{"compound": "MgHg2Te3", "space_group": "Imm2", "method": "r2SCAN meta-GGA", "V/N [Å³ per atom]": 35}
{"compound": "AgAuCaLa", "space_group": "F-43m", "method": "PET-OMat-S (machine-learned potential)", "remark": "without LO-TO splitting", "top zone-centre optical mode [cm-1]": 164}
{"compound": "AgLi2As", "space_group": "P63/mmc", "method": "HSE06 hybrid DFT", "frequency of the lowest Γ-point optical mode (negative values denote imaginary frequencies) [cm-1]": 24.14}
{"compound": "SnBe2SiAs4", "space_group": "I-4", "system": "biaxially strained by -1.6% in the (110) plane", "method": "HSE06 hybrid DFT", "V/N [Å³ per atom]": 20}